We ran r²SCAN+rVV10 with HSE06 band edges on the Fm-3m Au(100)/I4/mmm Ca4P2O(001) interface (remark: this method failed a lab check: a barrier's change between two metals on one substrate) and found that its electron Schottky barrier is 0.84 eV and its hole Schottky barrier is 1.19 eV.

We ran r²SCAN with HSE06 band edges on Si(001) contacted by TiFe (remark: this method failed its lab check) and found that its electron Schottky barrier is 0.43 eV and its hole Schottky barrier is 0.69 eV.

When TaSi2 on Si(110), with segregated Ca is calculated with r²SCAN with HSE06 band edges (remark: this method failed its lab check), the electron Schottky barrier is 0.16 eV and the hole Schottky barrier is 0.96 eV.

We ran r²SCAN+rVV10 with HSE06 band edges on the Pm-3m HfRu(110)/Pnma GdGaO3(001) interface (remark: this method failed a lab check: a barrier's change between two metals on one substrate; 4f levels left out) and found that its electron Schottky barrier is 2.01 eV and its hole Schottky barrier is 3.81 eV.

When TiN(001) on HfSiO4(101) (zircon structure) is calculated with r²SCAN+rVV10 with HSE06 band edges, the electron Schottky barrier is 3.03 eV.

When Pt2Ge on ZnO(10-10) is calculated with r²SCAN with HSE06 band edges (remark: this method failed its lab check), the electron Schottky barrier is 0.16 eV and the hole Schottky barrier is 2.34 eV.

When NiZn on GaSb(110) is calculated with r²SCAN with HSE06 band edges (remark: this method failed its lab check), the electron Schottky barrier is 0.34 eV and the hole Schottky barrier is 0.19 eV.

We ran r²SCAN+rVV10 with HSE06 band edges on single-layer TiS3 supported on Pd(111) (remark: the sheet didn't stay whole; this method failed a lab check: a barrier's change between two contacts, against spectra) and found that its electron Schottky barrier is 0.387 eV and its hole Schottky barrier is 0.729 eV.

We ran r²SCAN+rVV10 with HSE06 band edges on Pm-3m SrTl(110) on P63mc InN(11-20) (remark: this method failed a lab check: a barrier's change between two metals on one substrate) and found that its electron Schottky barrier is -0.64 eV and its hole Schottky barrier is 1.33 eV.

When Dy on In2AsP(110) is calculated with r²SCAN with HSE06 band edges (remark: this method failed a lab check: a barrier's change between two contacts on one III–V crystal; this method failed a lab check: a barrier's change between two nitrides or other such compounds on Si or Ge; 4f levels left out), the electron Schottky barrier is -0.19 eV and the hole Schottky barrier is 0.94 eV.

When a-Sc0.8Ta0.2O1.7 on top of InAs is calculated with r²SCAN with hybrid band edges (remark: a learned potential made the glass; this method failed its lab check), the conduction band offset (CBO, the insulator relative to the semiconductor) is 3.266 eV and the valence band offset (VBO, barrier for holes) is 2.305 eV.

We ran r²SCAN with HSE06 band edges on ZnSe(001) contacted by Re (remark: this method failed a lab check: a barrier's change between two contacts on one III–V crystal; this method failed a lab check: a barrier's change between two nitrides or other such compounds on Si or Ge) and found that its electron Schottky barrier is 1.51 eV and its hole Schottky barrier is 0.78 eV.

When Pnma NiSi(011) on P-3m1 SnS2(0001) is calculated with r²SCAN+rVV10 with HSE06 band edges (remark: this method failed a lab check: a barrier's change between two metals on one substrate), the electron Schottky barrier is 0.94 eV and the hole Schottky barrier is 1.34 eV.

We ran r²SCAN with HSE06 band edges on AlGaN2(0001) contacted by HfOs (remark: this method failed its lab check) and found that its electron Schottky barrier is 1.60 eV and its hole Schottky barrier is 2.59 eV.

When Ru(0001) in contact with Sc2Si2O7(111) is calculated with r²SCAN+rVV10 with HSE06 band edges, the electron Schottky barrier is 2.50 eV.

We ran r²SCAN+rVV10 with HSE06 band edges on Cu3Au(111) in contact with MgCO3(10−14) and found that its electron Schottky barrier is 3.11 eV.

We ran r²SCAN+rVV10 with HSE06 band edges on the P63/mmc Cr2AlC(0001)/Cmcm La3TaO7(110) interface (remark: this method failed a lab check: a barrier's change between two metals on one substrate) and found that its electron Schottky barrier is 2.10 eV and its hole Schottky barrier is 2.82 eV.

When single-layer SnS2 supported on Cu(110) is calculated with r²SCAN+rVV10 with HSE06 band edges (remark: the sheet didn't stay whole; this method failed a lab check: a barrier's change between two contacts, against spectra), the electron Schottky barrier is 0.538 eV and the hole Schottky barrier is 1.926 eV.

When Ni4B3 on AlN(10-10) is calculated with r²SCAN with HSE06 band edges (remark: this method failed its lab check), the electron Schottky barrier is 2.61 eV and the hole Schottky barrier is 3.00 eV.

When Cr(110) in contact with Al2SiO5(101) is calculated with r²SCAN+rVV10 with HSE06 band edges, the electron Schottky barrier is 2.52 eV.

When a-Hf0.8Y0.2O1.38N0.35 on top of GaN is calculated with r²SCAN with hybrid band edges (remark: a learned potential made the glass; this method failed a lab check: barrier for electrons), the conduction band offset (CBO, the insulator relative to the semiconductor) is 1.433 eV.

When single-layer SnSe supported on TiS2 is calculated with r²SCAN+rVV10 with HSE06 band edges (remark: this method failed a lab check: a barrier's change between two contacts, against spectra), the electron Schottky barrier is 1.542 eV and the hole Schottky barrier is 0.004 eV.

When AlGaN2(000-1) contacted by Co is calculated with r²SCAN with HSE06 band edges (remark: this method failed its lab check), the electron Schottky barrier is 2.03 eV and the hole Schottky barrier is 2.16 eV.

We ran r²SCAN+rVV10 with HSE06 band edges on the Pnma PtSi(101)/P-4m2 InGaP2(112) [zincblende (110)] interface (remark: this method failed a lab check: a barrier's change between two metals on one substrate) and found that its electron Schottky barrier is 0.96 eV and its hole Schottky barrier is 0.82 eV.